DFT results

Compound; Symmetry; System; Functional; Result
ordered Mg0.5Zn0.5S; Cm; -; MACE-MPA-0 (machine-learned potential); volume 22 Å³/atom
TiSeTe; -; isolated sheet; GGA-PBE; electron affinity 5.1 eV